compound & space group & system & method & remark & result \\
\hline
MgBeSn$_{2}$P$_{2}$As$_{2}$ & P1, #1 & +3% biaxial (001) strain at constant perpendicular cell length & DFT-HSE06 & - & mean nearest-neighbour (NN) spacing 2.402 Å; minimum distance from Be to its nearest neighbors 2.252 Å; longest Be–neighbour distance in the first coordination sphere 2.378 Å \\
Cd$_{3}$ZnS$_{2}$Te$_{2}$ & P3m1, #156 & at a pressure of 6 GPa & DFT-r2SCAN & - & calculated direct band gap 0.624 eV \\
TaMoIr$_{2}$ & Cmmm, #65 & - & DFT-r2SCAN & - & ΔE$_{f}$ -0.49 eV per atom \\
NbAg$_{3}$ & P4/nmm, #129 & - & DFT-PBEsol & without LO-TO splitting & highest optical phonon frequency at Γ 206 cm⁻¹ \\
B2NP & P3m1 & - & DFT-r2SCAN & - & lowest ω$_{opt}$(Γ) (< 0 if imaginary) 286.6 cm⁻¹; κ$_{l}$,avg (300 K) 37.54 W/mK; lattice thermal conductivity κ$_{⊥}$ (normal to c) at 300 K 32.60 W/mK; lattice contribution to the c-axis thermal conductivity at 300 K 47.41 W/mK; κ$_{l}$,avg (300 K, no isotope scattering) 38.83 W/mK \\
Zr3CoNi2Si3 & P-62m & - & DFT-HSE06 & - & average volume per atom 14.6 Å3/atom \\
CoPtF$_{6}$ & R$\bar{3}$, #148 & -1.6% equibiaxial strain in (10$\bar{1}$0) & DFT-r2SCAN & - & lowest ω$_{opt}$(Γ) (< 0 if imaginary) 156.0 cm⁻¹ \\
In$_{2}$Si$_{2}$O$_{7}$ & C2/m, #12 & under uniaxial strain of -1% in the [001] direction & optB86b-vdW & - & E$_{strained}$ − E$_{unstrained}$ 0.578 meV atom⁻¹; σ$_{uniaxial}$ (tensile > 0) -1.375 GPa \\